Simulation summary

PET-MAD-S 1.6 (machine-learned potential) predicts that MoAg [No. 65] (+0.75% shear strain between [010] and [100]) has a strain energy of 0.268 meV per atom and a shear component of the stress tensor of 0.657 GPa.
PBEsol gives InGaAl2O6 [No. 8] (+1.5% biaxial strain in the (010) plane) a strain energy of 4.768 meV per atom and a mean biaxial stress (tension positive) of 4.937 GPa.
SevenNet-l3i5 (machine-learned potential) gives NaMgNdHg [No. 216] (-1% uniaxial strain along [001]) (remark: not the ground state) a strain energy of 0.010 meV per atom and a longitudinal stress in uniaxial tension (+) or compression (−) of -0.015 GPa.
PET-OMAD-S+D3(BJ) (machine-learned potential) predicts that WMoS2Te2 [No. 8] (+1.5% biaxial strain in the (100) plane) has a strain energy of 4.809 meV per atom and a mean biaxial stress (tension positive) of 2.566 GPa.
MACE-MPA-0 (machine-learned potential) predicts that ordered Ga0.5Al0.5P [No. 26] (+1.12% shear strain between [010] and [001]) has a strain energy of 0.296 meV per atom and a shear component of the stress tensor of 0.403 GPa.
Stillinger-Weber (force field) predicts that Cd4SeSTe2 [No. 6] (-1.2% biaxial strain in the (001) plane) has a strain energy of 2.519 meV per atom and a mean biaxial stress (tension positive) of -1.128 GPa.
PET-OMAD-S+D3(BJ) (machine-learned potential) predicts that ideal β-cristobalite silicon dioxide (-0.5% biaxial strain in the (111) plane) has a strain energy of 0.725 meV per atom and a mean biaxial stress (tension positive) of -1.371 GPa.
PBEsol gives MgZnSi2O6 [No. 146] (+1% biaxial strain in the (10-10) plane) a strain energy of 1.931 meV per atom and a mean biaxial stress (tension positive) of 3.764 GPa.
PBEsol predicts that rock-salt aluminum nitride (+2.4% shear strain between [001] and [110]) has a strain energy of 4.626 meV per atom and a shear component of the stress tensor of 7.473 GPa.
PBE predicts that ordered Ge0.5Sn2.5N4 [No. 6] (+3% shear strain between [001] and [010]) has a strain energy of 1.387 meV per atom and a shear component of the stress tensor of 0.901 GPa.
PET-OMat-S (machine-learned potential) predicts that W3GaN [No. 221] (-1.2% uniaxial strain along [001]) has a strain energy of 3.275 meV per atom and a longitudinal stress in uniaxial tension (+) or compression (−) of -6.229 GPa.
MACE-MPA-0 (machine-learned potential) gives CdZrNi2In [No. 65] (+1% uniaxial strain along [001], other dimensions held) (remark: doubtful: it relaxed to a cell whose proportions differ from the given one's by over 8%) a strain energy of 0.673 meV per atom and a longitudinal stress in uniaxial tension (+) or compression (−) of 1.211 GPa.